With GGA-PBE, we obtain for hexagonal holmium manganese germanide (Ho2MnGe3) (space group P6/mmm) a formation energy per atom of -0.53 eV atom⁻¹.
With GGA-PBEsol, we obtain for Ga2AlBAs4 (space group R3m) a formation energy per atom of -0.12 eV atom⁻¹.
Calculations on tetragonal intermetallic CoIn3 (space group P42/mnm) with WC (remark: doubtful: it includes the strain energy of another functional's geometry) yield a formation energy per atom of 0.00 eV atom⁻¹.
Calculations on Fe2PtPd (space group Pmmm) with PET-OMat-S (machine-learned potential) yield a formation energy per atom of -0.15 eV atom⁻¹.
With GGA-PBEsol, we obtain for tetragonal CaCu2GeSe4 (space group I-4) a formation energy per atom of -0.56 eV atom⁻¹.
With PBE+U, we obtain for rhombohedral lithium niobium nickel oxide (Li4NbNi3O8) (space group R-3m) a formation energy per atom of -2.01 eV atom⁻¹.
Calculations on cubic gallium nitride (Ga4N) (space group Pm-3m) with SevenNet-l3i5 (machine-learned potential) yield a formation energy per atom of 0.27 eV atom⁻¹.
With rVV10, we obtain for rhombohedral gallium aluminum phosphide (GaAl4P5) (space group R3m) (remark: doubtful: it includes the strain energy of another functional's geometry) a formation energy per atom of -0.62 eV atom⁻¹.
Calculations on MoReS2Se2 (space group P3m1) with PBE+D3(BJ) yield a formation energy per atom of -0.54 eV atom⁻¹.
Calculations on monoclinic titanium molybdenum telluride (TiMoTe4) (space group P2/m) with GGA-PBE (remark: doubtful: it includes the strain energy of another functional's geometry) yield a formation energy per atom of -0.41 eV atom⁻¹.
With PBE+U, we obtain for La3V5SnO14 (space group C2) a formation energy per atom of -2.87 eV atom⁻¹.
With rVV10, we obtain for monoclinic BiS3Sb (space group C2/m) (remark: doubtful: it includes the strain energy of another functional's geometry) a formation energy per atom of -0.38 eV atom⁻¹.
With DFT-LDA, we obtain for orthorhombic lead scandium niobium oxide (Pb2ScNbO6) (space group Pmm2) a formation energy per atom of -2.65 eV atom⁻¹.
Calculations on triple perovskite NiO9Sr3Ta2 with PBE+U yield a formation energy per atom of -3.19 eV atom⁻¹.
Calculations on HfZr2Ga (space group Fm-3m) with r2SCAN+rVV10 (remark: doubtful: it includes the strain energy of another functional's geometry) yield a formation energy per atom of -0.11 eV atom⁻¹.
Calculations on PdNi3SiGe3 (space group Pm) with GGA-PBEsol yield a formation energy per atom of -0.43 eV atom⁻¹.